According to RPA@PBEsol//r2SCAN+rVV10, acetic acid adsorbed on α-quartz SiO2(0001) with 9.7 geminal silanols per nm² (molecular adsorption, coverage 0.70 nm⁻²) (remark: the same calculation in CCSD(T)-corrected RPA+rSE missed its lab check) has an energy of adsorption, negative when adsorption is favorable of -0.53 eV.
At the PBEsol level, antipolar orthorhombic (Pbca) ZrO2 with Ga on 3.12% of the cation sites, Sc on 3.12% of the cation sites and compensating vacancies on 1.56% of the O sites (stress-free, one quasi-random Zr30GaScO63 cell) (remark: not checked against measurements) shows a smallest of the three pseudocubic lattice parameters of 5.018 Å, an intermediate pseudocubic lattice parameter of 5.073 Å and a long-axis lattice parameter of the pseudocubic cell of 5.234 Å.
At the HSE06 level, an As vacancy defect in GaAs (gallium arsenide) (charge +2, spin 1/2, about C3v symmetry, nucleus: As with 4 Ga at 2.45 to 2.46 Å, 6.03 Å from the atom with the most spin, mean of 6 alike) (remark: this charge is never the stable one; the isotropic part lacks core polarization; in a test radical the isotropic part was over 25% off the all-electron value) shows a ⁷⁵As isotropic hfcc of 16.3 MHz and an axial hyperfine interaction parameter b for ⁷⁵As (where A∥ = a + 2b) of 1.18 MHz.
According to LDA, wz-ZnO with a cation-site Be concentration of 4.17% (relaxed lattice parameters and positions (zero stress), one Zn$_{46}$Be$_{2}$O$_{48}$ SQS, no configurational averaging) (remark: not checked against measurements) has a lattice parameter a of 3.164 Å and a unit-cell edge c of 5.119 Å.
According to PBEsol ΔSCF on r2SCAN+rVV10 geometries, a C atom (in C3H9Si; bonded to 3 H and Si; one of 3 alike) of reacted SiMe3(OH) (split into C3H9Si (on Si) and OH (on Si)) on bare Si(100) in the p(2×2) buckled-dimer reconstruction (surface coverage 0.85 nm⁻²) (remark: its lab check passed, but had no case like this; other products may be lower) has an E$_{B}$(C 1s) (adsorbate-free surface E$_{vac}$ = 0, calibrated to one experimental line) of 289.04 eV.
At the transition-state theory on r2SCAN+rVV10 level, the reaction O-[C3H9Si]* + GaMe3 → O-GaMe2* + [C3H9Si]Me (GaMe3 = trimethylgallium) at a full inhibitor layer of (dimethylamino)trimethylsilane (bound by SiMe3(NMe2) + H* → SiC3H9* + C2H7N; 2.7 per nm²) on amorphous Al2O3 with 7.2 OH per nm² (1.11 nm² cell, gas at 10 Pa) (remark: not checked against measurements; one patch of a glass that a learned potential made; the slab has a lower form; with estimated vibrations) shows a log10 of the pre-exponential factor for the reaction from the adsorbed state in s⁻¹ at 250 °C of 10.0 and a log10(k/s⁻¹) from the adsorbed state at 250 °C of -6.8.
According to r2SCAN+rVV10//rev-vdW-DF2, the reaction Ti(N(CH3)2)2(NH)Cl2* → Ti(N(CH3)2)2Cl2* + NH* on N/Ti-terminated TiN(100) (remark: the same calculation in rev-vdW-DF2 missed its lab check) has an E$_{a}$ from the adsorbed reactant of 2.31 eV.
At the DD-RSH-CAM level, Fe in an interstitial position in cubic BN (remark: a lower state may be missing; this method missed its lab check on levels) shows a spectral width of the emission at room temperature (e⁻ capture, initial q = +2) of 0.73 eV.
According to r2SCAN on HSE06 geometries, a C atom occupying an O lattice site complexed with H in an interstitial position in monoclinic Ga$_{2}$O$_{3}$ (charge 0, spin 1/2, on the O site with 3 Ga at a mean 1.91 Å, about Cs symmetry, nucleus: Ga with 3 O at 1.84 to 1.88 Å and 1 C at 1.91 Å, 1.91 Å from the atom with the most spin) (remark: this charge is never the stable one) has a C$_{Q}$(⁶⁹Ga) of -37.2 MHz and a ∫(ρ↑ − ρ↓) dV over the atom's Voronoi cell of 0.001 electrons.
At the harmonic transition-state theory on optB88-vdW//rev-vdW-DF2 level, CH$_{3}$CC_ads → CH$_{2}$CC_ads + H_ads on aluminum-terminated Al$_{3}$Ti(110) (remark: the same calculation in rev-vdW-DF2 missed its lab check on barriers) shows a log10 of the forward rate constant in s⁻¹ at 200 °C of 0.4, a log10 of the forward rate constant in s⁻¹ at 300 °C of 2.6, a log10 of the forward rate constant in s⁻¹ at 400 °C of 4.1 and a log10 of the reverse rate constant in s⁻¹ at 300 °C, per site at unit coverages of 4.5.
According to scalar-relativistic r2SCAN, the isolated neutral Sr–Rh diatomic system (lowest state found, V(r)/(Z_1Z_2e²/4πε_0r)) (remark: not checked against measurements) has a screening function at r = 0.3 Å of 0.125, a screening function at r = 0.35 Å of 0.0990, a screening function at r = 0.4 Å of 0.0805, a screening function at r = 0.45 Å of 0.0637, a screening function at r = 0.5 Å of 0.0508 and a screening function at r = 0.6 Å of 0.0341.
At the r²SCAN level, a hafnium–oxygen divacancy in monoclinic HfO$_{2}$ (space group P2$_{1}$/c) (q = -2, 3-fold coordinated O site, host O–Hf bond lengths 2.04–2.14 Å) (remark: such values missed their lab check) shows an O 1s XPS binding energy shift from the pristine host (initial-state approximation, one atom 2.2 Å away from the defect center) of -0.94 eV, an O 1s XPS binding energy shift from the pristine host (initial-state approximation, one atom 2.3 Å away from the defect center) of -1.35 eV, an O 1s XPS binding energy shift from the pristine host (initial-state approximation, one atom 2.5 Å away from the defect center) of -1.17 eV, an O 1s XPS binding energy shift from the pristine host (initial-state approximation, one atom 2.6 Å away from the defect center) of -1.05 eV, an O 1s XPS binding energy shift from the pristine host (initial-state approximation, one atom 3.0 Å away from the defect center) of -0.07 eV and an initial-state O 1s core-level binding energy shift relative to pristine bulk for an atom 3.1 Å from the defect center (3rd highest value among 3 inequivalent site types at that distance) of -0.35 eV.
At the rev-vdW-DF2 level, an adlayer of atomic O on Al/Rh-terminated RhAl(110) (1.01 nm² cell) (remark: the surface itself rearranges) shows a work function at an adsorbate density of 8.9 nm⁻² of 5.78 eV, a mean net charge per adsorbate from Bader analysis, coverage 8.9 per nm² of -1.48 e, a work function at an adsorbate density of 9.9 nm⁻² of 5.71 eV, a mean net charge per adsorbate from Bader analysis, coverage 9.9 per nm² of -1.50 e, a work function at an adsorbate density of 11.9 nm⁻² of 5.26 eV and a mean net charge per adsorbate from Bader analysis, coverage 11.9 per nm² of -1.48 e.
According to B2GP-PLYP-D3(BJ)//ωB97X-D3(BJ), the gas-phase ion-pair formation e⁻ + MoOCl(OEt) → MoCl(OEt)⁺ + O⁻ + e⁻ (remark: not checked against measurements) has a thermochemical threshold at 0 K of 12.74 eV.
According to r2SCAN molecular dynamics, a recoiling C atom in SiC (space group F-43m) (bonded to 4 Si, 184-atom cell at 0 K, kicked along [0.32 -0.48 1], 26° from pointing at a bonded neighbour, on a line that passes 0.8 Å from the Si atom 1.7 Å ahead) (remark: not checked against measurements; from the kinematics of one head-on collision with a free atom) has a kinematic threshold energy E$_{th}$ of incident H ions for any lasting lattice damage of 131 eV, a kinematic threshold energy E$_{th}$ of incident He ions for any lasting lattice damage of 49.9 eV, a kinematic threshold energy E$_{th}$ of incident B ions for any lasting lattice damage of 37.5 eV, a kinematic threshold energy E$_{th}$ of incident F ions for any lasting lattice damage of 39.4 eV, a kinematic threshold energy E$_{th}$ of incident Ar ions for any lasting lattice damage of 52.6 eV and a kinematic threshold energy E$_{th}$ of incident As ions for any lasting lattice damage of 78.5 eV.
At the r2SCAN+rVV10 level, NF$_{3}$/Si$_{0.5}$Ge$_{0.5}$(100)-p(2×2), bare surface, buckled dimers (molecular adsorption, coverage 0.82 nm⁻²) (remark: one random arrangement of the alloy; at best metastable, as a reacted form is lower in r2SCAN+rVV10) shows a q$_{ads}$ (Bader, net) of -0.07 e and an adsorption-induced vacuum level shift of -0.27 eV.
According to B2GP-PLYP-D3(BJ)//ωB97X-D3(BJ), the gas-phase ion-pair formation e⁻ + Ta(NEtMe)3 → Ta(NEtMe)2⁺ (rearranged) + NEtMe⁻ + e⁻ (remark: not checked against measurements; a ground state's spin is unsure) has a thermochemical threshold at 0 K of 8.68 eV.
At the RPBE ΔSCF on r2SCAN+rVV10 geometries level, an O atom (in OH; bonded to H, and to 3 Mo of the surface; one of 2 alike) of reacted H2O2 (split into 2 × OH (on Mo)) on adsorbate-free Mo(110) (surface coverage 0.89 nm⁻²) (remark: not checked against measurements; other products may be lower) shows an O 1s BE shift from O bonded to H and O in H$_{2}$O$_{2}$ vapor, with the adsorbate-free surface's WF added of -4.05 eV.
According to r²SCAN, an In atom (neighbours O at 2.06, 2.13, 2.13, 2.24 and 2.33 Å; nearest metal In at 3.22 Å; 2.09 Å from the defect) at an O vacancy (charge +1; the missing O was bonded to 2 In, 1 Ga and 1 Zn; nearest metals In at 1.8 Å, In at 2.1 Å, Ga at 2.1 Å, Zn at 2.7 Å and In at 3.1 Å) in amorphous-phase InGaZnO$_{4}$ (remark: a learned potential made the glass) has a s contribution to the local spin moment in the PAW sphere of 0.041 electrons, a l = 1 projected spin population in the atom's PAW augmentation sphere of 0.029 electrons and a spin-up minus spin-down d occupation in the atom's PAW sphere of 0.011 electrons.
At the scalar-relativistic CCSD(T) level, the isolated neutral Al–Mn diatomic system (lowest state found, impact parameter b = 0, vs. E$_{cm}$) (remark: not checked against measurements) shows a distance of closest approach at 1 eV of 2.044 Å, a distance of closest approach at 3 eV of 1.763 Å, a distance of closest approach at 10 eV of 1.443 Å, a distance of closest approach at 100 eV of 0.900 Å, a distance of closest approach at 300 eV of 0.658 Å and a distance of closest approach at 1000 eV of 0.4352 Å.
At the LDA level, Nd-doped tetragonal (P42/nmc) HfO$_{2}$ with Nd on 12.5% of cation sites and compensating vacancies on 3.12% of O sites (relaxed lattice parameters and positions (zero stress), one Hf$_{28}$Nd$_{4}$O$_{62}$ SQS, no configurational averaging) (remark: the same calculation in r2SCAN+rVV10 missed its lab check; the polar phase is strongly distorted; the tetragonal cell is distorted, and is tetragonal only on average) shows a ΔE relative to the polar Pca2_1 phase of -20.8 meV per formula unit.
At the LAK on r2SCAN+rVV10 geometries level, 2H-MoTe$_{2}$ (P63/mmc) substitutionally doped with arsenic to 5.4×10²⁰ cm⁻³ (2.08% of the tellurium sites) (layered bulk crystal, periodic neutral dopants, pristine r2SCAN+rVV10 cell, no SOC) (remark: not checked against measurements) shows a hole Fermi energy E$_{v}$ − E$_{F}$ of the undoped host at equal hole density in the rigid-band approximation of 0.121 eV and a density of states at the Fermi energy for a rigid-band model of the pristine host with equal hole density of 8.2e+21 per eV per cm³.
According to r2SCAN+rVV10, the reaction Hf* + F* + Hhfac(g) → Hf(hfac)* + HF(g) at a top Hf atom (originally bonded to 6 F) on amorphous HfOF2 (1.39 nm² cell) (remark: not checked against measurements; a state may be metastable; one site of one small amorphous model) has a ΔE$_{rxn}$ for the ligand-uptake step of -0.31 eV.
At the r2SCAN-D4//ωB97X-D3(BJ) level, neutral loss of OH on electron ionization of gaseous GeCl(OH) (products: GeCl⁺ + OH + 2 e⁻) (remark: not checked against measurements) shows a thermochemical threshold at 0 K of 11.87 eV.